At the ωB97M-V/SMD//B3LYP-D4 level, the intermediate in the aqueous oxidation of the Si-Si bond of SiHF2-SiH3 (a cluster model of silicon) by peracetic acid with HF (3 further explicit waters, etchant at 1 mol/L, its parts already together, multistep oxidation; at this point: adduct) shows a Si(central)–Si(leaving) Wiberg index of 0.93, an intrinsic atomic orbital partial charge on the central silicon atom of 1.30 e, an IAO charge on the leaving Si of 0.30 e and a Wiberg bond order of the new Si–O bond of 0.39.
At the ωB97M-V/SMD//B3LYP-D4 level, the intermediate in the aqueous oxidation of the Si-Si bond of SiH2-SiH2 in the ring SiH2(SiH2)4 (a cluster model of amorphous silicon) by peracetic acid (3 further explicit waters, etchant at 1 mol/L, multistep oxidation; at this point: adduct) shows a Si(central)–Si(leaving) Wiberg index of 0.94, an intrinsic atomic orbital partial charge on the central silicon atom of 0.44 e, an IAO charge on the leaving Si of 0.16 e and a Wiberg bond order of the new Si–O bond of 0.28.